Computed values

## amorphous HfO$_{2}$ surface at a coverage of 6.7 F atoms per nm², intact adsorbed GaMe3, adsorbed at an areal density of 0.84/nm²
r2SCAN on r2SCAN+rVV10 geometries results
remark: one small patch, and a learned potential made the glass; the surface is metastable, as it has a lower form
vacuum-level shift upon adsorption (vs. the adsorbate-free surface): -0.16 eV

## F/Si(100)-(2×1) (1 ML, one F per dimer atom), intact adsorbed HfCp(NMe2)3, adsorbed at an areal density of 0.85/nm²
r2SCAN on r2SCAN+rVV10 geometries results
remark: partly dissociated, with a bond stretched by over 18%; at best metastable, as a reacted form is lower
vacuum-level shift upon adsorption (vs. the adsorbate-free surface): -1.51 eV

## pristine ($\bar{1}$11) facet of m-ZrO$_{2}$, adsorbed product of the step WF5* → WF4* + F* (earlier: WF6 dissociates at its bond to F), adsorbed at an areal density of 0.75/nm²
r2SCAN on r2SCAN+rVV10 geometries results
remark: the product may have lower forms
vacuum-level shift upon adsorption (vs. the adsorbate-free surface): 0.85 eV

## clean α-Al$_{2}$O$_{3}$(1$\bar{1}$02) slab, reacted acetylacetone (enol) (split into C5H7O2 (on Al) and H (on O)), adsorbed at an areal density of 0.82/nm²
r2SCAN on r2SCAN+rVV10 geometries results
remark: other products may be lower
vacuum-level shift upon adsorption (vs. the adsorbate-free surface): -0.69 eV

## amorphous SiO$_{2}$ surface at a coverage of 4.1 F atoms per nm², intact adsorbed 1,3-dimethylimidazol-2-ylidene, adsorbed at an areal density of 0.69/nm²
r2SCAN on r2SCAN+rVV10 geometries results
remark: one small patch, and a learned potential made the glass; the surface is metastable, as it has a lower form
vacuum-level shift upon adsorption (vs. the adsorbate-free surface): -0.90 eV

## OH- and H-passivated Ge(100)-2×1 (one of each per dimer, OH lining one side of the row and H the other), adsorbed product of the step O-H* + Sn(NMe2)4 → O-Sn(NMe2)3* + HNMe2, adsorbed at an areal density of 0.78/nm²
r2SCAN on r2SCAN+rVV10 geometries results
remark: the product may have lower forms
vacuum-level shift upon adsorption (vs. the adsorbate-free surface): -0.55 eV

## bare (111) slab of bixbyite-phase In$_{2}$O$_{3}$, intact adsorbed Hf(NEtMe)4, adsorbed at an areal density of 0.56/nm²
r2SCAN on r2SCAN+rVV10 geometries results
vacuum-level shift upon adsorption (vs. the adsorbate-free surface): -0.74 eV

## hydroxylated w-ZnO(0001) with a bridging OH coverage of 5.6 nm⁻², adsorbed product of the step O-GaMe2* + H2O → O-GaMe(OH)* + CH4 (earlier: GaMe3 binds at O-H and loses Me as CH4), adsorbed at an areal density of 0.92/nm²
r2SCAN on r2SCAN+rVV10 geometries results
remark: the slab has an unscreened polarization field; the product may have lower forms
vacuum-level shift upon adsorption (vs. the adsorbate-free surface): 0.89 eV